[ωB97M-V//ωB97X-D3(BJ)] dissociative attachment process e + SO2Cl → Cl + SO2⁻ in the gas phase (remark: not checked against measurements): thermodynamic threshold energy at 0 K = -0.74 eV
[r2SCAN] La_Hf in the W(110)/m-HfO2(010)/W(110) stack, site 2.6 Å from the electrode's outer plane (interface 1), 5 O neighbours, 9.4×10¹³ /cm² (remark: one site in one model; not checked against measurements): formation energy E_form at the metal electrode's Fermi level (chemical potentials from dhcp La and hcp Hf) = -0.04 eV
[LDA] Ti-doped polar orthorhombic HfO2 (Pca2₁) with Ti on 9.38% of cation sites, 0 GPa, one Hf29Ti3O64 quasirandom supercell, spatially uniform +P to −P switching, cross-plane oxygen motion through Pbcm (remark: the same calculation in r2SCAN+rVV10 missed its lab check; real films switch at far lower fields): E_c,int from the path's maximum slope, forward direction = 17.3 MV/cm, theoretical intrinsic coercivity from the steepest slope of the polarization-reversal path, backward = 17.4 MV/cm
[r²SCAN molecular dynamics] (0001)-oriented graphite, one impact of a neutral 30 eV Ar atom, θ = 0° from the surface normal, impact parameters b_1 = 0.08 Å and b_2 = 1.36 Å (both top-layer C), T_slab = 0 K, depth = 0 at the topmost host atom, negative above (remark: one trajectory, not a mean): potential energy change ΔV at 1.1 fs along the trajectory = -0.03 eV, potential energy change ΔV at 6.5 fs along the trajectory = 0.20 eV, potential energy change ΔV at 12 fs along the trajectory = 2.26 eV, potential energy change ΔV at 17.9 fs along the trajectory = 10.26 eV, potential energy change ΔV at 22.5 fs along the trajectory = 15.48 eV, potential energy change ΔV at 29.4 fs along the trajectory = 16.55 eV
[transition-state theory on r²SCAN+rVV10] pristine W(110), reaction HfCp2Cl2 → Hf(C5H5)2Cl* + Cl* (HfCp2Cl2 = dichlorobis(cyclopentadienyl)hafnium) at a full inhibitor layer of acetic acid (bound by AcOH → C2H3O2* + ½ H2; 7.4 per nm²), less one molecule per cell,, 1.48 nm² periodic slab, gas held at 10 Pa (remark: not checked against measurements; a product has no bond to the surface, and might desorb; from a constrained structure, not a true saddle; the inhibitors move aside, over an unknown barrier; with estimated vibrations): log10 of the reverse rate constant in s⁻¹ at 250 °C = 2.5
[r²SCAN+rVV10] initially clean monoclinic HfO2(-111) with 10.7 O atoms per nm² replaced by S, 1.31 nm² surface cell (remark: a rebuilt layer, which a real surface needn't reach): avg. Bader partial charge, added S on 3 Hf = -1.12 e, mean S-Hf bond length for added S bonded to 3 Hf = 2.558 Å
[RPBE//rev-vdW-DF2] MoO2* dissociation to MoO* + O* on O/Mo(110) with an initial coverage of 10.7 O atoms/nm², surface cell area 1.12 nm² (remark: the layer rearranges into a higher form than its reference, and a lower one may exist; an adsorbed state may be short-lived; the layer has a lower arrangement that the search missed; the barrier may be too high, as the path starts above the reactants' lowest state; the saddle has no imaginary mode on a rigid slab; the barrier may be too low, as DFT didn't follow the whole path): reverse activation energy relative to the separately adsorbed products = 1.81 eV
[rev-vdW-DF2] reaction 1/2 [RhCl(PF3)2]2(g) + 1/2 H2O(g) → Rh(s) + 2 PF3(g) + 1/4 O2(g) + HCl(g) (remark: this method missed its lab check, putting depositions too far uphill): reaction energy (electronic) = 2.27 eV, reaction Gibbs energy at 200 °C with all gaseous species at partial pressures of 1 bar = 0.37 eV, reaction Gibbs energy at 300 °C with all gaseous species at partial pressures of 1 bar = 0.02 eV, reaction Gibbs energy at 400 °C with all gaseous species at partial pressures of 1 bar = -0.32 eV